TiCuCoAl (F-43m), on the lattice of TiIrCoAl by hybrid DFT (HSE06) => lowest Γ-point phonon frequency excluding acoustic modes (imaginary reported as negative) 172.0 cm^-1